Calculated properties

At the DFT-r2SCAN level, monoclinic Cu2(PO4)F(001) in C2/c, no. 15 (half a layer of Cu termination above OF, 2 O, Cu, O, P, P, O, Cu, 2 O, OF and 2 Cu) shows a local magnetic moment of the topmost Cu atoms of 0.64 μB. According to DFT-HSE06, stannite-type copper manganese tin selenide(110) (0.5 Se (out of Cu2Se2) termination above MnSnSe2, from the bulk band edges) has an electron affinity (EA) of 4.8 eV. At the DFT-r2SCAN level, wolframite-type gallium tantalate(011) (O termination above Ga, from the bulk band edges) shows a VBM depth below vacuum of 7.3 eV. According to r²SCAN with HSE06 band edges, Mg on Li's site in Li2PdO2 in Immm (remark: further charges may be stable) has a charge-state transition level (0/1+) referenced to the VBM of 2.12 eV and a charge-state transition level (0/1+) under the CBM of 1.08 eV. According to r²SCAN+U, the point defect V(Ga)^0 in brownmillerite Ca2MnGaO5 in Ima2, no. 46 (Ga-rich) has an E_form of 5.1 eV. At the DD-RSH-CAM level, Se on P's site in Ba2GeP2 in P21/c (site 4e at 0.24 0.6 0.66) shows a charge-state transition level (0/1+) referenced to the VBM of 0.92 eV, a charge-state transition level (0/1+) under the CBM of 0.11 eV, a charge-state transition level (1−/0) referenced to the VBM of 0.94 eV and a charge-state transition level (1−/0) under the CBM of 0.09 eV. According to r²SCAN+rVV10, cubic ordered In0.25Ga0.75As(110) in P-43m, no. 215 (InGaAs2 termination above Ga2As2, from the bulk band edges) has an electron affinity (EA) of 4.4 eV. According to DFT-r2SCAN, rhombohedral CeMg2Ni9(10-11) in R-3m, no. 166 (Ni termination above Mg) has a work function of 3.9 eV. At the DFT-HSE06 level, La on Zr's site next to Mg on Hf's site in HfZrO4 in Pc (an ordered alloy) (remark: the host may rearrange around La_Zr–Mg_Hf(+1); the host may rearrange around Mg_Hf(+1); a lower state of Mg_Hf(+1) may be missing) shows a binding energy of the complex (positive means attraction) for La(Zr)^0 + Mg(Hf)^1+ → (La(Zr)–Mg(Hf))^1+ of 1.25 eV. According to r²SCAN+rVV10 with HSE06 band edges, the point defect V(Sr) in orthorhombic Sr2TbAlSe5 in Cmc21, no. 36 (site 4a at 0 0.12 0, in the growth that favours it most) (remark: further charges may be stable) has a ΔEf(q = +2) with the Fermi energy at the VBM of 1.82 eV, a ΔEf(q = 0) with the Fermi energy at the VBM of 2.82 eV, a ΔEf(q = -1) with the Fermi energy at the VBM of 2.90 eV and a ΔEf(q = -2) with the Fermi energy at the VBM of 3.71 eV. According to DFT-HSE06, Se on As's site in orpiment (As2S3) in P21/c (site 4e at 0.1 0.31 0.23) has a charge-state transition level (0/1+) referenced to the VBM of 1.31 eV, a charge-state transition level (0/1+) under the CBM of 1.41 eV, a charge-state transition level (1−/0) referenced to the VBM of 1.36 eV and a charge-state transition level (1−/0) under the CBM of 1.36 eV. According to DFT-r2SCAN, the Mg(Ga)–V(Ga) pair in zinc-blende gallium phosphide in F-43m, no. 216 (remark: Mg_Ga–v_Ga(-1) can rearrange into a lower defect; Mg_Ga–v_Ga can rearrange into a lower defect; v_Ga can rearrange into a lower defect) has a binding energy of the complex (positive means attraction) for Mg(Ga)^1- + V(Ga)^0 → (Mg(Ga)–V(Ga))^1- of 0.23 eV. At the r²SCAN with HSE06 band edges level, the point defect V(Hf) in cubic HfS2 (hafnium disulfide) in Fd-3m, no. 227 (in the growth that favours it most) (remark: further charges may be stable) shows a defect formation energy E^f for a mid-gap Fermi level of 2.85 eV. At the DFT-r2SCAN level, tetragonal VW2Mo5(100) in I4/mmm, no. 139 (half a layer of Mo termination above VW2Mo) shows an E_surf of 3.7 J m-2. According to r²SCAN+rVV10, AgOs2O2Br6 in Cm has a repeat distance per layer in the bulk of 6.20 Å and a minimum interlayer atom–atom distance of 3.42 Å. According to r²SCAN+rVV10 with HSE06 band edges, the point defect V(Mo) in 2H-molybdenum diselenide (in the growth that favours it most) (remark: The perfect crystal gains by a distortion that a defect or a carrier set off in another calculation, so it is probably unstable at 0 K, and these numbers are for the undistorted form) has a ΔEf(q = +2) with the Fermi energy at the VBM of 4.03 eV, a ΔEf(q = +1) with the Fermi energy at the VBM of 3.45 eV, a ΔEf(q = 0) with the Fermi energy at the VBM of 3.59 eV, a ΔEf(q = -1) with the Fermi energy at the VBM of 4.06 eV, a ΔEf(q = -2) with the Fermi energy at the VBM of 5.11 eV and a ΔEf(q = -3) with the Fermi energy at the VBM of 6.40 eV.